Simulation summary

Within DFT-r2SCAN, the (110) surface of BiFeBa₂O₆ (Fm3̄m) (8.7 Å thin film) (remark: not the ground state) is found to have an electron affinity of 4.10 eV.